Computed values

formula  symmetry  system  theory  remark  result
alpha-Al2O3  -  (Zr_Al–Zr_Al) defect complex, charge -1, spin 1/2, about Ci symmetry, nucleus: Al with 6 O at 1.85 to 2.00 Å, 3.55 Å from the atom with the most spin, mean of 2 alike  PBEsol on HSE06 geometries  -  ²⁷Al quadrupolar coupling constant -4.23 MHz; Voronoi atomic spin population ρ 0.002 electrons
wurtzite AlN  P63mc  Be on Al's site next to Ti on Al's site, charge -1, spin 1/2, about Cs symmetry, nucleus: Al with 4 N at 1.85 to 1.90 Å, 3.22 Å from the atom with the most spin, mean of 2 alike  r2SCAN on HSE06 geometries  the sign means little, as η is near 1  ²⁷Al quadrupolar coupling constant -2.25 MHz